DFT results

r2SCAN gives TiMnCo₂Ir₂In₂ (P4̄m2) an average interband ε₂ between 800 and 2500 nm of 20.